BaMgAg, (001)-oriented slab, film thickness ~9 Å, plane indexed on the ordered lattice, Sr replacing the outermost Ba atoms by DFT (r2SCAN) (remark: doubtful) → density of states N(E) averaged over approximately E_F ± 0.2 eV 0.644 states/eV per atom
Ni2CuIn2 (space group P3m1), (11-20) surface, 8.4 Å film by DFT (r2SCAN) → density of states N(E) averaged over approximately E_F ± 0.2 eV 0.598 states/eV per atom
MnNb2S6 (space group C2/m), sheet, 1 layer by rVV10 (remark: not the ground state) → density of states N(E) averaged over approximately E_F ± 0.2 eV 0.317 states/eV per atom, spin polarization near E_F -50.74 %, largest on-site spin moment 2.864 μB
CuZnOS (space group P3m1, trigonal), (11-20) face, 8.3 Å thick film by DFT-LDA → density of states N(E) averaged over approximately E_F ± 0.2 eV 0.507 states/eV per atom
Pt5Ni4 (space group C2/m, monoclinic) by r²SCAN+rVV10 → density of states N(E) averaged over approximately E_F ± 0.2 eV 1.055 states/eV per atom, spin polarization near E_F -64.34 %, largest on-site spin moment 0.968 μB
KPrS2 (space group R-3m, rhombohedral) by LDA+U → density of states N(E) averaged over approximately E_F ± 0.2 eV 1.328 states/eV per atom, average electron speed at the Fermi level 0.321 10⁵ m/s, largest on-site spin moment 0.012 μB
HfPd8Al2 (space group Immm, orthorhombic), (010) face, 10.3 Å thick film by HISS → density of states N(E) averaged over approximately E_F ± 0.2 eV 0.187 states/eV per atom
WRh8 (space group I4/mmm, tetragonal), (110) face, 11.4 Å thick film by rev-vdW-DF2 → density of states N(E) averaged over approximately E_F ± 0.2 eV 1.187 states/eV per atom
Au2SnSb (space group R-3m, rhombohedral), (11-20) face, 8.1 Å thick film by DFT (r2SCAN) → density of states N(E) averaged over approximately E_F ± 0.2 eV 0.487 states/eV per atom
YZr5In6 (space group Immm), (001) surface, 6.7 Å film by hybrid DFT (HSE06) → density of states N(E) averaged over approximately E_F ± 0.2 eV 0.899 states/eV per atom
Nb4W3, (0001) film, about 13 Å thick ({111} on the underlying cubic axes), with V for the outermost W by DFT (r2SCAN) → density of states N(E) averaged over approximately E_F ± 0.2 eV 0.712 states/eV per atom, spin polarization near E_F 5.04 %, largest on-site spin moment 2.035 μB
Rh3Cu7 (space group C2/m), (110) surface, 10.5 Å film by HISS → density of states N(E) averaged over approximately E_F ± 0.2 eV 0.349 states/eV per atom